DFT results

With TASK, we obtain for N_O defect near the interface between amorphous HfO2 and the amorphous SiO2 beneath it (z = 1.3 Å into a-HfO2 (z = 0 at interface 1), bonding neighbors: 3 Hf) (remark: one site in one model; a metastable level in HSE06; the same calculation in HSE06 missed its lab check) a (0/-1) charge transition level above the VBM of amorphous HfO2 of 1.27 eV.